{"formula": "AlGaO3", "sg": "Pna21", "xc": "r²SCAN", "hydrogenic donor binding energy [meV]": 35.87, "effective Bohr radius of a hydrogenic donor [Å]": 15.2, "total (electronic + ionic) dielectric constant ε_0 for screening of a point charge": 13.1}
{"formula": "ZrSrGe2O7", "sg": "C2", "xc": "r²SCAN", "hydrogenic donor binding energy [meV]": 67.06, "effective Bohr radius of a hydrogenic donor [Å]": 8.9, "total (electronic + ionic) dielectric constant ε_0 for screening of a point charge": 12.4}